With HSE06 on r2SCAN geometries, we obtain for an In atom (bonded to 5 O; 3.92 Å from the defect) at an O vacancy (charge 0; the missing O was bonded to 1 In and 2 Ga; nearest metals Ga at 1.7 Å, In at 2.0 Å, Ga at 2.1 Å, Ga at 3.0 Å and Zn at 3.3 Å) in a-InGaZnO₄ model prepared by cooling at 270 K/ps (remark: such values missed their lab check, which had only other elements; a learned potential made the glass; the sign means little, as η is near 1) a ¹¹⁵In C_Q of -108 MHz.